We ran r2SCAN+rVV10 on a (3-1-21)-oriented surface of RbBa6SrBi3Te3 [R3, No. 146] and found that its surface energy is 0.6 J/m^2.

We ran r2SCAN meta-GGA on a (10-1)-oriented surface of Y2ThNi2 [C2/m, No. 12] (spin polarization neglected) and found that its surface energy is 1.1 J/m^2.